compound; space group; functional; average volume per atom [Å³/atom]
CaSiS3; Pm-3m, #221; DFT (PBEsol); 19.0